Computed values

crystal  space group  system  theory  remark  result  expt.
chalcopyrite AgGaS2  -  +3.6% biaxial strain in (100), no Poisson relaxation  DFT (PBEsol)  -  computed band gap 0.73 eV  unstrained AgGaS2 (chalcopyrite, I-42d): band gap = 2.69 eV (300 K, direct)
Ba2NiPtRu2Ge4  P-4m2  (001) in-plane biaxial strain of +2.25%  rSCAN  -  DOS within ~0.2 eV of EF 0.418 states/eV per atom  -
ZnAuSb  P63mc  -  DFT (PBEsol)  -  cell volume per atom 21.3 Å³ per atom  -
KGeP  P63mc  -  DFT (r2SCAN)  -  cell volume per atom 25.1 Å³ per atom  -
lithium zinc gallium oxide (LiZn2GaO4)  I-42m  -  r²SCAN0  -  computed minimum direct band gap 4.591 eV  -
ordered Sn0.1Ge0.1Si0.8  Imm2  uniaxial strain ∥ [001]: -1%  DFT (r2SCAN)  -  E_strain 0.817 meV per atom; uniaxial stress σ (positive in tension) -1.180 GPa  -
Ba4La4Sb3As  Amm2  -  MACE-MPA-0 (machine-learned potential)  -  cell volume per atom 37.0 Å³ per atom  -
iron niobium sulfide (FeNb2S6)  Cm  uniaxial strain ∥ [010]: +0.8%  DFT (LDA)  -  CBM effective mass 0.49 m_e  -
ordered Zr0.8Ti0.2Mg  P4/mmm  -  SevenNet-0 (machine-learned potential)  -  cell volume per atom 21.5 Å³ per atom  -
intermetallic WCu3  I4/mmm  -  BEEF-vdW  -  reflectivity at 589 nm 51.02 %; 589 nm refractive index 3.068; optical extinction coefficient at a wavelength of 589 nm 2.917; 193 nm refractive index 2.267; optical extinction coefficient at a wavelength of 193 nm 2.307  -
BaRhO6Cl  P312  -  DFT (r2SCAN)  doubtful: two programs disagree under PBEsol  CBM effective mass 1.78 m_e  -
SnSi3C2Ge2  Cm  at 1.5 GPa  PET-OMat-S (machine-learned potential)  -  cell volume per atom 16.2 Å³ per atom  -
intermetallic TaPtNi2Al4  R3m  -  DFT (r2SCAN)  -  ΔEf -0.54 eV per atom  -
In6Te2S  C2/m  -  DFT (LDA)  doubtful: it includes the strain energy of another functional's geometry  ΔEf -0.25 eV per atom  -
UCu2P2O10  C2/m  -  DFT (r2SCAN)  -  computed minimum direct band gap 1.638 eV  -
intermetallic Ti2Mg3Al3  Pmmm  -  PBEsol+DMFT  -  maximum long-time d-shell magnetic moment in the paramagnetic phase 0.306 μ_B; max. instantaneous d moment 1.754 μ_B; quasiparticle mass renormalization 1.273  -
SrZrO3  Pnma  -1.2% uniaxial strain along [100]  SCAN+rVV10  -  computed minimum direct band gap 4.275 eV  -
intermetallic CoPtAl2  P1  -  SevenNet-l3i5 (machine-learned potential)  -  K0 173 GPa  -
CoAgBi6  R-3  -  PET-OMat-S (machine-learned potential)  -  wavenumber of the lowest-lying optical phonon at the Brillouin zone centre (negative if imaginary) 27.27 cm^-1  -
intermetallic Zn2GaMg  Pmma  -  hybrid DFT (HSE06)  -  computed band gap 0.00 eV  -
Ag2CdGeS2Se2  Fmm2  -  hybrid DFT (HSE06)  -  computed minimum direct band gap 1.141 eV  -
magnesium zinc tungsten oxide (MgZnW2O8)  P2  -  DFT (PBEsol)  without LO-TO splitting  highest phonon wavenumber at q = 0 (without LO–TO splitting) 891 cm^-1  -
ordered inverse spinel Zn2TiO4  -  +1.5% biaxial strain in (001), no Poisson relaxation  hybrid DFT (HSE06)  -  computed minimum direct band gap 4.223 eV; E_strain 5.068 meV per atom; average in-plane stress (σxx + σyy)/2 (tensile > 0) 5.455 GPa  unstrained Zn2TiO4 (cubic inverse spinel, Fd-3m): optical gap = 3.44 eV (direct Tauc plot, phase assigned within multiphase powder, diffuse reflectance Tauc plot)
intermetallic Fe3Co4Mn3  P3m1  -  DFT (PBEsol)  -  DOS within ~0.2 eV of EF 1.344 states/eV per atom; spin polarisation near the Fermi level 3.19 %; largest local spin magnetic moment μ_spin 0.543 μ_B  -